DFT results

* TiNb3Ga2, (010) film, about 13 Å thick (on the ordered crystal's own axes), with In for the outermost Ga: DFT (PBEsol) mean density of states in a window of roughly ±0.2 eV centred on E$_F$ 0.956 states/eV per atom
* BaAg$_2$GeS$_4$ (I222), (100) facet, 10.0 Å slab: DFT (PBEsol) (remark: doubtful: a label or description may not fit the structure that was computed) electron affinity χ 4.0 eV
* Ti5Ge3 (P63/mcm), V substituting for Ge, 1 in 12: DFT (PBEsol) mean density of states in a window of roughly ±0.4 eV centred on E$_F$ 0.821 states/eV per atom
* Ru$_2$Al$_3$ (I4/mmm), Li incorporated on the Ru sublattice, 25% Li doping: r2SCAN meta-GGA mean density of states in a window of roughly ±0.4 eV centred on E$_F$ 0.327 states/eV per atom
* ordered Ga$_{0.4}$Al$_{0.6}$As$_{0.6}$Sb$_{0.4}$ (Imm2), (100) facet, 4.1 Å slab: r2SCAN+SOC (remark: doubtful: it includes the strain energy of another functional's geometry) γ$_{surf}$ 0.6 J/m^2
* SrZnSb2 (I4/mmm), neutral Sr vacancy, 40-atom cell: optB88-vdW calculated E$_{LUMO}$ − E$_{HOMO}$ 0.000 eV
* KCaBiI6 (P312), (11-20) surface, 15.8 Å film: r2SCAN+D3(BJ)+SOC (remark: doubtful: it includes the strain energy of another functional's geometry) γ$_{surf}$ 0.2 J/m^2
* ordered MoSe$_{0.75}$Te$_{1.25}$ (Pm): r2SCAN+rVV10 a 5.970 Å, cell parameter along the b axis 3.453 Å, unit-cell edge length c 14.00 Å